Simulation summary

r2SCAN run on CoSi2 (Fm-3m), (111) cleavage through a layer of substitutional W on Co sites, fluorite (C1) structure, 2.05 W atoms/nm², i.e. 1 per 4 primitive cells of the cleavage plane, no net charge in the cell, fracture between atomic planes separated by 1.53 Å, both surfaces terminated by Si, W located on the relaxed fracture surface finished: QTAIM atomic charge q(W) = 0.13 e, closest W-Si contact = 2.497 Å, z(W) − z(topmost host atom) = -0.54 Å
r2SCAN on r2SCAN+rVV10 geometries run on bare W(110) slab, surface W atom (bonded to 10 W, and to Al of the adsorbate; level with the adsorbate-free surface's top heavy atom; one of 3 alike) beside the adsorbed product of the step AlMe* → Al* + Me* (earlier: AlMe3 monomer dissociates at its bond to Me, then the fragment gives Me to the face), surface concentration Γ = 0.88 nm⁻² (remark: the product may have lower forms) finished: ground-state Bader charge of W = -0.42 e, QTAIM charge of W in the presence of the core hole, including the hole's charge = -1.04 e, spread of initial-state W 4f7/2 binding-energy shifts over like sites (maximum minus minimum) = 0.31 eV
r2SCAN run on excess W atom in non-crystalline Ni55W45, inserted into the largest voids, then relaxed, average over sites (remark: a learned potential made the glass) finished: Bader charge of W at the saddle point of the lowest-barrier hop = 0.28 e, Bader volume of W at the saddle point of the lowest-barrier hop = 15.2 Å³, local magnetic moment of W at the transition state of the lowest-barrier jump = 0 μ_B, W nearest-neighbor distance in the transition state of the easiest hop = 2.40 Å
r2SCAN on r2SCAN+rVV10 geometries run on hydroxylated (111)-oriented slab of bixbyite In2O3 with 3.4 bridged OH groups per nm², W atom (in F5W; bonded to 5 F, and to O of the surface) of the adsorbed product of the step O-H* + WF6 → O-WF5* + HF, surface concentration Γ = 0.56 nm⁻² (remark: the product may have lower forms) finished: ground-state Bader charge of W = 3.30 e
r2SCAN run on AlRh (Pm-3m), W diffusing by the vacancy mechanism, substitutional on the Rh site, paired with V_Rh finished: Q_Bader(W), lowest-energy state = -2.57 e, magnetic moment of W in the lowest-energy state = 0 μ_B, defect-induced volume change upon relaxation, lowest-energy state = -0.1 Å³, shortest W-Al distance in the lowest-energy state = 2.58 Å, shortest W-Rh distance in the lowest-energy state = 3.01 Å
r2SCAN run on an extra W atom in amorphous Ru50Ti50, relaxed from the largest voids, mean over sites (remark: a learned potential made the glass) finished: Bader charge of W at the saddle point of the lowest-barrier hop = -0.16 e, Bader volume of W at the saddle point of the lowest-barrier hop = 18.3 Å³, local magnetic moment of W at the transition state of the lowest-barrier jump = 0 μ_B, W nearest-neighbor distance in the transition state of the easiest hop = 2.44 Å
r2SCAN on r2SCAN+rVV10 geometries run on amorphous Si3N4 surface bearing 4.3 F nm⁻² and 4.3 NH nm⁻², W atom (bonded to 6 F, and to N of the surface) of intact adsorbed WF6, surface concentration Γ = 0.86 nm⁻² (remark: one small patch, and a learned potential made the glass; the surface is metastable, as it has a lower form; at best metastable, as a reacted form is lower; less sure, as electrons probably drifted into a level that the hole pulls down) finished: QTAIM charge of W in the presence of the core hole, including the hole's charge = 3.17 e, extra electrons in the adsorbate's Bader volumes with the core hole relative to the ground state (overestimate of charge transfer) = 0.39